Computed values

| crystal | space group | case | theory | remark | result | observed |
|---|---|---|---|---|---|---|
| tetragonal WRu5Si4 | #123 | - | MACE-MPA-0 (machine-learned potential) | - | G_VRH 131.7 GPa; Young's modulus (Voigt–Reuss–Hill average) 346.7 GPa; second-order elastic constant C11 545.4 GPa; second-order elastic constant C12 181.1 GPa; second-order elastic constant C13 212.8 GPa; second-order elastic constant C33 520.9 GPa | - |
| monoclinic TaW2Mo4 | #8 | - | HSE12s | - | density of states N(E) averaged over approximately E_F ± 0.2 eV 0.365 states/eV per atom | - |
| hexagonal MgTi4InN2 | #187 | P substituting for N (P_N), 1 out of 8 | r2SCAN | - | density of states N(E) averaged over approximately E_F ± 0.4 eV 0.541 states/eV per atom | - |
| hexagonal BaPd2Al3 | #191 | Ag substituting for Pd (Ag_Pd), 1 out of 12 | LDA | doubtful: it includes the strain energy of another functional's geometry | substitutional energy 1.08 eV | - |
| orthorhombic ordered Si0.5Ge0.25Sn0.25(010) slab | #42 | 4.8 Å slab, dangling bonds saturated with H | HSE06 | - | ionization potential (IP) 5.19 eV | - |
| ZrP2S6 | P42/m | Sn substituting for P, 1 in 8 | r2SCAN | - | substitutional energy 1.83 eV | - |
| Mg2Al2S2Se3 | - | neutral Se vacancy (V_Se) (3-fold site) in a sheet, 36-atom supercell, referenced to the pure elements | GAM | doubtful: it includes the strain energy of another functional's geometry | defect formation enthalpy ΔH_f 3.53 eV | - |
| trigonal arsenic | #164 | 2D slab, number of layers: 1 | r2SCAN+D3(BJ) | - | cleavage energy 0.30 J m⁻² | - |
| tetragonal tin | #96 | - | PBEsol | - | R at 589 nm 68.13 %; refractive index at 589 nm 4.007; optical extinction coefficient at a wavelength of 589 nm 5.022; refractive index at 193 nm 0.439; optical extinction coefficient at a wavelength of 193 nm 2.078 | Sn (I41/amd): refractive index = 1.48 (at 589 nm, reflected light polarization) |
| orthorhombic Sr3Sn2O7 | #63 | - | MACE-MPA-0+D3(BJ) (machine-learned potential) | - | ΔE_f -2.60 eV per atom | - |
| triclinic In3Ga4As2Sb5 | #1 | neutral Sb vacancy (V_Sb) (site 3 of 5), 28-atom supercell, referenced to the pure elements | HSE06 | doubtful: it includes the strain energy of another functional's geometry | defect formation enthalpy ΔH_f 3.26 eV | - |
| rhombohedral La2PbI2 | #166 | - | r2SCAN+D3(BJ) | - | lattice parameter along the a axis 4.650 Å; c lattice constant 32.58 Å | - |
| rhombohedral ordered Mg0.5Cd0.5Se0.75Te0.25 | #160 | - | r2SCAN | - | cell volume per atom 29.1 Å³ per atom | - |
| triclinic BaCuO4 | #2 | - | HSE06 | - | theoretical VBM–CBM gap 2.20 eV | - |
| monoclinic SnHfGe2O7 | #5 | - | SCAN+rVV10 | doubtful: it includes the strain energy of another functional's geometry | ΔE_f -2.30 eV per atom | - |
| L12 Fe3Ga | #221 | - | PBEsol | - | density of states N(E) averaged over approximately E_F ± 0.4 eV 0.691 states/eV per atom; spin polarization near E_F -12.26 %; maximum spin magnetic moment on a single atom 2.342 μB | Fe3Ga (Fm-3m): ordered moment = 1.5 μB (for Fe, 298 K, site A) |
| hexagonal TiAl2 | #194 | - | HSE06 | - | density of states N(E) averaged over approximately E_F ± 0.4 eV 0.279 states/eV per atom | - |
| trigonal NaMgCuF6(11-20) slab | #149 | 7.7 Å thick film | HSE06 | doubtful: the run may have ended in a false, metastable or unconverged electronic or spin state | mean nearest-neighbour distance 1.874 Å; shortest interatomic distance 1.741 Å | - |
| CaY2Cu6 | P6/mmm | (10-10) surface, 18.8 Å film | r2SCAN | - | vacuum work function 3.61 eV | - |
| rhombohedral Cr3GaHfSe8 | #160 | - | PBEsol | doubtful: the moment doesn't fit the electron count, so bands are partly filled on this k-mesh | density of states N(E) averaged over approximately E_F ± 0.4 eV 0.267 states/eV per atom; spin polarization near E_F 80.13 %; maximum spin magnetic moment on a single atom 2.801 μB | - |
| monoclinic Cu2VSe3S | #8 | - | vdW-DF | - | density of states N(E) averaged over approximately E_F ± 0.4 eV 0.585 states/eV per atom | - |
| PdNi5 | P-3m1 | (10-10) surface, 6.6 Å film | r2SCAN+rVV10 | - | vacuum work function 4.75 eV | - |
| YAgSe2 | P-3m1 | (11-20) surface, 4.0 Å film | r2SCAN+SOC | doubtful: it includes the strain energy of another functional's geometry | γ_surf 0.44 J m⁻² | - |
| orthorhombic Fr4AuBr3 | #65 | Zn substituting for Au (Zn_Au), 1 out of 4 | HSE06 | - | lattice parameter along the a axis 10.65 Å; b-axis length 15.02 Å; c lattice constant 5.358 Å; doped-site bond distance d_avg, averaged over the 6 nearest neighbours 3.931 Å; relative variation of the volume per atom 1.090 % | - |